| Formula | Space group | Theory | Remark | Formation energy [eV per atom] |
|---|---|---|---|---|
| RhCo2Ni | P3m1 | r2SCAN meta-GGA | doubtful: it includes the strain energy of another functional's geometry | 0.03 |